Calculated properties

a learned potential, harmonic, on a structure that the potential relaxed and DFT didn't predicts that CsAuGe2Cl6 in Pa-3 has a lowest zone-center optical phonon frequency (MLIP, imaginary shown as negative) of 24 cm-1, a highest Γ-point phonon frequency without LO-TO splitting (machine-learning potential) of 405 cm-1, a phonon ω_min over cell-doubling q (ML potential, < 0 if imaginary) of 18 cm-1, a largest imaginary phonon frequency from a machine-learning potential (given as negative, 0 if none) of 0 cm-1, a maximum phonon frequency (machine-learning potential) of 405 cm-1 and a ⟨ω_ph⟩ (ML potential) of 154 cm-1.